DFT results

* alpha-quartz SiO2 (P3221), C on Si's site next to interstitial Cu, charge +2, spin 1/2, about C1 symmetry, nucleus: O with 2 Si at 1.63 to 1.65 Å, 2.41 Å from the atom with the most spin: PBEsol on HSE06 geometries a_iso(¹⁷O) -16.1 MHz, axial component of the ¹⁷O hyperfine tensor, (A∥ − A_iso)/2 -6.95 MHz, ¹⁷O quadrupolar coupling constant C_Q -4.36 MHz, atomic spin population (Voronoi partitioning) 0.040 electrons
* monoclinic HfO2 (P2_1/c), Mo at the Hf position, charge -2, spin 1, about C1 symmetry, nucleus: O with 3 Hf at 2.11 to 2.19 Å and 1 Mo at 2.36 Å, 2.36 Å from the atom with the most spin: DD-PBE0 on HSE06 geometries (remark: this charge is never the stable one) a_iso(¹⁷O) -5.53 MHz, axial component of the ¹⁷O hyperfine tensor, (A∥ − A_iso)/2 1.04 MHz, ¹⁷O quadrupolar coupling constant C_Q -0.96 MHz, atomic spin population (Voronoi partitioning) 0.042 electrons